Computed values

a single Al adatom on Cu(110) under 1.5% of biaxial tension / r2SCAN+rVV10 / minimum adatom–Cu distance in the ground-state adsorption geometry: 2.40 Å / height above the topmost atom of the clean surface at the most stable adsorption site: 1.17 Å / Bader charge at the most stable site: 0.99 e / adatom local spin magnetic moment, magnitude, by Hirshfeld analysis at the energetically most favourable site: 0.00 μ_B